First-principles data

| formula | case | theory | remark | result |
|---|---|---|---|---|
| bare Cu(111) | ordered monolayer of the phosphonic acid C11H23O3P (R-PO(OH)2 → RPO3H* + ½ H2, R = undec-10-enyl) | r2SCAN+rVV10 on rev-vdW-DF2 geometries | not checked against measurements; a small difference, which magnifies errors | reaction energy ΔE_r per molecule inserted into the monolayer (from 3.64 to 4.55 molecules/nm², negative if downhill) -2.2 eV; reaction energy ΔE_r per molecule inserted into the monolayer (from 4.55 to 5.21 molecules/nm², negative if downhill) -2.5 eV |
| unmodified gold (111) | ordered monolayer of the carboxylic acid C9H18O2 (R-COOH → RCOO* + ½ H2, R = octyl) | rev-vdW-DF2 | not checked against measurements; without the herringbone reconstruction; a small difference, which magnifies errors | reaction energy ΔE_r per molecule inserted into the monolayer (from 3.92 to 4.58 molecules/nm², negative if downhill) -0.4 eV; reaction energy ΔE_r per molecule inserted into the monolayer (from 4.58 to 5.49 molecules/nm², negative if downhill) -0.6 eV |
| a-SiO2 with a surface OH coverage of 4.1 per nm² | inhibitor layer of acetylacetone (enol) (bound by Hacac → C5H7O2* + H*, opening a bond of the surface), supercell area of 1.45 nm² | ωB97M-V//r2SCAN+rVV10 | r2SCAN+rVV10 missed its lab check on layers' densities and losses; one more molecule would fit; one patch of a glass that a learned potential made; the slab has a lower form; this layer may not form | reaction energy per added molecule from 0 to 0.7 per nm² -1.25 eV; reaction energy per added molecule from 0.7 to 1.4 per nm² -0.49 eV |
| bare Mo(110) slab | inhibitor layer of butanoic acid (bound by nPrCOOH → C4H7O* + O* + ½ H2), supercell area of 1.54 nm² | rev-vdW-DF2//r2SCAN+rVV10 | r2SCAN+rVV10 missed its lab check on layers' densities and losses; the first product reacted further | reaction energy per added molecule from 3.9 to 4.6 per nm² -1.78 eV |